Calculated properties

Calculations on a neutral S vacancy in Li2CdGeS4 (Pmn21) with DFT-HSE06 yield a change of the net moment by a vacancy of 0.00 μB.
With DFT-r2SCAN, we obtain for RhBiSb(010) (P2₁/c, monoclinic) a surface energy of 0.90 J/m².
Calculations on BiInO₄(11-1) (P2₁/c, monoclinic) with r2SCAN+rVV10 (remark: a learned potential puts a cut that couldn't be used 0.09 J/m² lower) yield a semilocal ionisation energy of 7.97 eV and a semilocal electron affinity of 7.55 eV.
With DFT-HSE06, we obtain for Cu₂GeTeS₂ (Cc, monoclinic) a calculated band gap of 0.63 eV.
With DFT-r2SCAN, we obtain for HfTa₂C₃ (Immm, orthorhombic) a net moment of 0.00 μB per atom.
With DFT-r2SCAN, we obtain for ScMnGe (P-62m, hexagonal) a shear modulus of 67 GPa and a Young's modulus of 161 GPa.
Calculations on SrLaAlO4 (I4mm) with G0W0 with spin-orbit coupling yield a calculated band gap of 5.45 eV.
Calculations on ThGeSe (I4/mmm) with DFT-r2SCAN yield a net moment of 0.00 μB per atom.
Calculations on Sc₂TiPt₃ (P4/mmm, tetragonal) with r2SCAN+rVV10 yield an energy of formation of -1.13 eV per atom.
Calculations on anti-CdI2-type Ti2O (P-3m1) with r2SCAN+rVV10 yield a bulk modulus of 202 GPa.
Calculations on defect chalcopyrite CdGa₂Se₄ (I-4, tetragonal) (face: (1 0 2)) with a search for surface states (r2SCAN+rVV10) yield a calculated gap at the face of 1.27 eV.
With DFT-r2SCAN, we obtain for Cr3AlC2 (P63/mmc) a volume of 10.9 Å³ per atom.
With DFT-r2SCAN, we obtain for Zn₂AlAsS₂ (P3m1, trigonal) a volume of 20.7 Å³ per atom.
Calculations on Hf₃Cu₃N(111) (Fd-3m, cubic) with DFT-r2SCAN yield a surface energy of 2.03 J/m².
With DFT-r2SCAN, we obtain for ZrTiAl(10-11) (P6₃/mmc, hexagonal) a surface energy of 1.95 J/m².
Calculations on ZrCo₃B₂ (P6/mmm, hexagonal) with DFT-r2SCAN yield an energy of formation of -0.47 eV per atom.